Calculated properties

ordered MgSn0.5Ge0.5O3 in R3, #146 (uniaxial strain ∥ [11-20]: +1%) was studied in SevenNet-0 (machine-learned potential), where its energy relative to the unstrained cell equals 0.720 meV/atom and its uniaxial stress, positive in tension equals 2.145 GPa.

B2NP in P3m1 (+3% uniaxial strain along [0001]) was studied in GFN1-xTB (tight binding), where its energy relative to the unstrained cell equals 14.14 meV/atom and its uniaxial stress, positive in tension equals 16.44 GPa.

ordered SnGe1.5Si0.5N4 in Cm, #8 (uniaxial strain ∥ [001]: -1.2%) was studied in PET-OMAD-S (machine-learned potential), where its energy relative to the unstrained cell equals 1.865 meV/atom and its uniaxial stress, positive in tension equals -4.698 GPa.

Within rigid-ion Morse (force field), ordered Mg0.5Zn0.5Si0.5Ge0.5O3 in R3, #146 (-3% isotropic strain within the (0001) plane) is found to have an energy relative to the unstrained cell of 28.82 meV/atom and a mean in-plane stress, positive in tension of -16.93 GPa.

ZrSi4GeN8 in I-4, #82 (-1.6% isotropic strain within the (001) plane) was studied in PBE, where its energy relative to the unstrained cell equals 3.908 meV/atom and its mean in-plane stress, positive in tension equals -3.561 GPa.

Within PET-OMat-S (machine-learned potential), tungsten phosphide in P-6m2, #187 (+3% (0001) biaxial strain, out-of-plane dimension fixed) is found to have an energy relative to the unstrained cell of 36.10 meV/atom and a mean in-plane stress, positive in tension of 12.35 GPa.

An isolated sheet of NbHfSeSTe2 (+4.8% in-plane uniaxial strain perpendicular to the shortest lattice vector, other dimensions fixed) was studied in MACE-MPA-0 (machine-learned potential), where its energy relative to the unstrained cell equals 12.90 meV/atom and its uniaxial stress, positive in tension equals 2.126 N/m.

Within PBE, HfZrO4 in I41/a (+0.5% uniaxial strain along [001]) is found to have an energy relative to the unstrained cell of 0.146 meV/atom and a uniaxial stress, positive in tension of 1.230 GPa.

Fe3Ni2 in P4/mmm (+2% biaxial strain in the (001) plane) was studied in PBEsol (remark: doubtful), where its energy relative to the unstrained cell equals 6.457 meV/atom.

Within PET-MAD-S 1.6+D3(BJ) (machine-learned potential), Cd3SeTe2 in Imm2, #44 ([010], [100] shear strain component = +3.6%) is found to have an energy relative to the unstrained cell of 0.913 meV/atom and a shear stress of 0.260 GPa.

ordered InSe0.5S0.5 in P-6m2, #187 (+0.75% isotropic strain within the (0001) plane) was studied in PBEsol+D3(BJ) (remark: doubtful: it includes the strain energy of another functional's geometry), where its energy relative to the unstrained cell equals 5.000 meV/atom.

ordered In0.5GaAl0.5O3 in Cm, #8 (+1% isotropic strain within the (100) plane) was studied in PBE, where its energy relative to the unstrained cell equals 1.574 meV/atom and its mean in-plane stress, positive in tension equals 2.331 GPa.